Computed values

Mn3Fe10Au3N14 in R-3m | r2SCAN | energy of formation -0.11 eV per atom